Calculated properties

| Formula | Space group | Case | Functional | Remark | Result |
|---|---|---|---|---|---|
| rhombohedral InSiP | R3m | - | PBEsol | doubtful | average electronic part of the relative permittivity 12.05; long-wavelength refractive index n$_∞$ averaged over polarisation directions 3.472 |
| tetragonal Ba$_2$RuNbO$_6$ | P4/mmm | P4/mmm ordered phase, 67% dissimilar pairs | PBEsol | - | total magnetic moment per atom 0.1 Bohr magnetons per atom |
| rhombohedral GaBPAs | R3m | - | r2SCAN | - | electron effective mass m* 0.31 m_e |
| Mn3PtNi4 | I4/mmm | - | PBEsol | - | lattice constant a 3.551 angstrom; c 14.33 angstrom; calculated density 10.93 g/cm^3; mean nearest-neighbour (NN) spacing 2.452 angstrom |
| tetragonal TiPdNi$_2$Ge$_2$ | P4mm | - | PBEsol+DMFT | - | computed energy gap 0.0 eV |
| trigonal WNb$_2$S$_3$Se$_3$ | P3m1 | - | rev-vdW-DF2 | - | formation energy from the elements -0.8 eV per atom |
| BaTi2O5 | Pnma | -0.75% biaxial strain in the (100) plane | r2SCAN | - | longest O–X distance (X = first-shell neighbor) 1.993 angstrom; out-of-plane strain ε$_⊥$ for the (100) orientation 1.038 % |
| tetragonal SrWNiAs$_2$ | I$\bar{4}$m2 | - | r2SCAN | - | near-Fermi-level density of states (DOS, window half-width ≈ 0.2 eV) 0.716 states/eV per atom; G$_H$ 24.64 GPa; Young's modulus (Voigt–Reuss–Hill average) 67.06 GPa; C$_{11}$ 119.7 GPa; C$_{12}$ 71.84 GPa; C$_{13}$ 61.81 GPa |